According to DFT (PBE), a two-dimensional structure of PdTa2S6 (+3.2% in-plane biaxial strain) has an electron affinity of 5.65 eV.